## CH3OH(a) → CH3(a) + OH(a) on chlorine-precovered ruthenium (0001) at 5.9 Cl nm⁻², lateral cell area: 1.02 nm²
harmonic transition-state theory on r²SCAN+rVV10//rev-vdW-DF2 results
remark: the same calculation in rev-vdW-DF2 missed its lab check on clean surfaces' barriers
log10 of the forward rate constant in s⁻¹ (200 °C): -9.1
log10 of the forward rate constant in s⁻¹ (300 °C): -5.2
log10 of the forward rate constant in s⁻¹ (400 °C): -2.4
log10 of the backward rate constant in s⁻¹ (300 °C, per site at unit coverages): -6.1
log10 of the reaction probability per collision from the gas (300 °C, if the layer doesn't block it): -13.1

## the reaction CHCHCCH(O)CH2CH2CC* → CHCHCCH(O)CH2CHCC* + H* on Rh(100)
harmonic transition-state theory on r²SCAN+rVV10//rev-vdW-DF2 results
remark: the same calculation in rev-vdW-DF2 missed its lab check on barriers
log10 of the forward rate constant in s⁻¹ (200 °C): 2.7
log10 of the forward rate constant in s⁻¹ (300 °C): 4.6
log10 of the forward rate constant in s⁻¹ (400 °C): 5.9
log10 of the backward rate constant in s⁻¹ (300 °C, per site at unit coverages): 7.3

## the reaction Ir(EtCp)(chd)* → Ir(EtCp)* + chd* on Ir(211) precovered with 7.7 NH per nm², 1.82 nm² cell, chd: 1,3-cyclohexadiene
harmonic transition-state theory on optB88-vdW//rev-vdW-DF2 results
remark: the same calculation in rev-vdW-DF2 missed its lab check on clean surfaces' barriers; an adsorbate's ring lies on the surface, and has nearly left its metal; the barrier may be too high, as the path starts above the reactants' lowest state; may be too fast, as any rise to the separated fragments isn't counted
log10 of the forward rate constant in s⁻¹ (200 °C): 2.3
log10 of the forward rate constant in s⁻¹ (300 °C): 4.2
log10 of the forward rate constant in s⁻¹ (400 °C): 5.5